Calculated properties

a-In-Zn-O (cation ratio In:Zn = 2:1), O atom (bonded to 2 In and 2 Zn at 1.94 to 2.14 Å), melt-quench model no. 1, without defects / r²SCAN with semicore states (remark: such values missed their lab check; a learned potential made the glass; the sign means little, as η is near 1) / ¹⁷O quadrupolar coupling constant C_Q 2.32 MHz
amorphous SiO2 with 4.1 OH groups/nm², F atom (bonded to Hf; one of 4 alike) of intact adsorbed HfF4, adsorption density 0.69 nm⁻² / r²SCAN+rVV10 (remark: one small patch, and a learned potential made the glass; the surface is metastable, as it has a lower form) / bonded F–Hf distance 1.89 angstrom / height above the topmost non-hydrogen atom of the adsorbate-free surface 2.7 angstrom
beta-trisilicon tetranitride, Pt in an interstitial position, charge 0, atom: Si with 4 N at 1.74 to 1.77 Å, 2.7 Å from the defect / r2SCAN meta-GGA / ground-state partial charge on silicon from Bader analysis 3.05 e / defect-induced change in the Bader charge on silicon -0.03 e
gas-phase electron-impact dissociative ionization e + NbF4Cl → NbF4⁺ + Cl + 2e / PBE0-D3(BJ)//ωB97X-D3(BJ) (remark: not checked against measurements) / Eth (thermochemical, 0 K) 11.78 eV
amorphous multicomponent oxide with In, Ga and Zn cations in a mole ratio of 2:2:1, Ga atom (neighbours O at 1.82, 1.83, 1.88 and 1.92 Å; nearest metal Ga at 3.08 Å; 2.44 Å from the defect) at interstitial H (charge 0; as H on metal; nearest metals In at 2.3 Å, Ga at 2.3 Å, In at 2.4 Å, Ga at 2.4 Å and Ga at 2.9 Å) / HSE06 on r²SCAN geometries (remark: a learned potential made the glass; this method's Ga and In couplings were 30 to 70% too small in two measured radicals; the isotropic part lacks core polarization; this form is never the stable one in HSE06) / isotropic hyperfine coupling a_iso of gallium-69 -43.9 MHz / ⁶⁹Ga hyperfine tensor principal component with the smallest absolute value -42.9 MHz / intermediate-magnitude principal value of the ⁶⁹Ga hyperfine tensor -44.2 MHz / largest-magnitude ⁶⁹Ga A-tensor principal component -44.6 MHz
AlMe2Cl adsorbed on bare Ni(100), coverage 1.04 per nm², intact / rev-vdW-DF2 (remark: the same calculation in r2SCAN+rVV10 missed its lab check; at best metastable, as a reacted form is lower in r2SCAN+rVV10) / adsorption energy relative to half a free dimethylaluminum chloride molecule, [AlMe2Cl]2 -1.15 eV
product-side complex on the gas-phase ligand-exchange pathway from MoBr4 + AlH3 to MoHBr3 + AlH2Br, spin triplet / PBE0-D3(BJ)//ωB97X-D3(BJ) (remark: not checked against measurements) / H − H(separated reactants) at 298 K -159.5 kJ/mol
O in place of one Ta atom 0.8 Å below the Si-terminated TaSi2(10-12) surface, O relaxes off the site / r²SCAN+rVV10 on rescaled rev-vdW-DF2 geometries (remark: the same calculation in rev-vdW-DF2 missed its lab check on pure metals; a host atom moved far off its site; metastable, as a structure with a displaced host atom lies lower) / E_sub (O from H2O(g) − H2(g), Ta to Ta(s)) 1.84 eV / energy of segregation from the corresponding site 4.2 Å deep to this site (negative if favorable) -2.37 eV